DFT results

1. Ag7InSe4 (C2/m, no. 12): DFT (LDA) lowest ω_opt(Γ) (< 0 if imaginary) -41.65 cm-1
2. RbNiCl3 (P63/mmc): PET-OMat-S (machine-learned potential) lowest ω_opt(Γ) (< 0 if imaginary) 19.05 cm-1